Calculated properties

## interstitial H in the Al2O3/Ge(001) interface region, 1.8 Å into the amorphous Al2O3 from interface 1, the upper (001) face of Ge against Al2O3, bonded to 1 O at charge +1, bonded to 1 O at charge -1
TASK results
remark: one site in one model; the H stays a proton, with its electrons on the stack's own atoms; the same calculation in HSE06 missed its lab check
E(+1/-1) − E_V, with E_V of Ge: 0.39 eV

## interstitial H in the GeO2/Ge(110) interface region, amorphous GeO2 layer, 1.3 Å away from interface 2, bonded to 1 oxygen atom(s) when the charge is +1 and 1 when it is -1
r²SCAN results
remark: one site in one model; one charge is only metastable; the H stays a proton, with its electrons on the stack's own atoms; its depth differs with its charge; the same calculation in HSE06 missed its lab check
E(+1/-1) − E_V, with E_V of Ge: 0.47 eV